Computed values

r2SCAN+rVV10 run on AgInSiSe4 (I-4), (001) surface plane (remark: may be polar) finished: surface energy γ = 0.6 J m-2
r²SCAN run on HoNiC2 (Amm2) finished: ΔE_f = -0.5 eV atom⁻¹
Boltzmann equation in PET-MAD, on a structure that the potential relaxed and DFT didn't run on Cs4TlPb2BiO6 (P21), temperature: 300 finished: mean LTC at 300 K (phonon Boltzmann equation, machine-learned force field) = 0.60 W/m·K, lattice thermal conductivity (LTC) along the highest-LTC direction, MLFF-based BTE, 300 K = 0.66 W/m·K, κ_L along the lowest-κ direction at 300 K (MLIP, BTE) = 0.52 W/m·K, highest-to-lowest directional ratio of lattice thermal conductivity κ_l at 300 K obtained by solving the BTE with a machine learning potential (MLP) = 1.27, MLIP-BTE average κ_lat at 300 K with no isotope scattering = 0.60 W/m·K, MLIP-predicted mean relative line width of the phonon modes at 300 K from the Peierls-Boltzmann equation = 7.94 %
HSE run on rock-salt lanthanum nitride finished: hole Fermi surface complexity factor (HSE06) = 3.1, smallest principal hole effective mass (HSE06) = 0.61 m_0, HSE06 hole effective mass along the heaviest direction = 0.61 m_0, min[E_VB1(k) − E_VB2(k)] for the top two valence bands near the VBM (HSE06) = 0.03 eV, assured hole complexity factor calculated with the HSE06 hybrid functional = 3.1, assured HSE06 hole DOS effective mass = 1.30 m_0
GGA-PBEsol run on HfSnO4 (Cmmm), temperature: 300, grain: 20 finished: κ_lat,c (300 K, BTE, PBEsol) = 40.80 W/m·K
r²SCAN run on ZnBe7O8 (Cmc21), temperature: 300 finished: r2SCAN-BTE phonon thermal conductivity at 300 K, maximised over all directions = 59.52 W/m·K, average lattice thermal conductivity κ_L at 300 K without isotope scattering (Boltzmann transport equation, r2SCAN) = 41.47 W/m·K, 4ph scattering rate Γ_4ph normalised by the total rate for heat-carrying modes at 300 K (BTE with r2SCAN force constants) = 2.8 %, phonon mean free path at which the normalized cumulative κ_L reaches 0.5 (BTE with r2SCAN, T = 300 K) = 154.2 nm, κ_L along a at 300 K (BTE, r2SCAN) = 29.85 W/m·K, κ_ph(300 K) parallel to b from the Peierls–Boltzmann equation at the r²SCAN level = 31.82 W/m·K
r2SCAN+U run on Ra2U2O7 (Imma) finished: G = 52 GPa, elastic modulus = 134 GPa
r²SCAN run on Ta2ReAu3 (P4/nmm) finished: B_0 = 220 GPa